Task: estimate the HSE06-D3(BJ)//r²SCAN+rVV10 result for the reaction O-H* + MoOCl4 → O-MoOCl3* + HCl on methylated a-SiO2 slab modeling SiOCH, bearing 2.8 Si-CH3 groups and 1.4 OH groups per nm² (1.45 nm² surface unit cell) (remark: r2SCAN+rVV10 missed its lab check on barriers; one patch of a glass that a learned potential made; the slab may have a lower form).
Answer: transition-state energy relative to the adsorbed state 0.73 eV and energy of the transition state with respect to the separated reactants -0.16 eV

Q: What does HSE06-D3(BJ)//r²SCAN+rVV10 with a ωB97M-V cluster correction give for the reaction SiH4(g) + Cl* → H* + SiH3Cl(g) (exchange with a surface group; the two bonds swap partners) at a surface Si atom on Cl-covered Si(111) (1.15 nm² cell) (remark: not checked against measurements)?
A: The forward reaction barrier from the adsorbed state is 2.22 eV, the E_TS − E(separated reactants) is 2.06 eV, the reverse reaction barrier relative to the adsorbed product state is 2.35 eV and the effective energy barrier including the desorption step (largest climb from any state to any later state) is 2.22 eV.